GGA-PBE run on Be2Zn4S3Se3 (Cm) (remark: doubtful) finished: hole mass (harmonic mean over directions) = 0.400 m_e
GGA-PBE run on SnGe3HfSiN8 (Pm) (remark: doubtful) finished: hole mass (harmonic mean over directions) = 1.618 m_e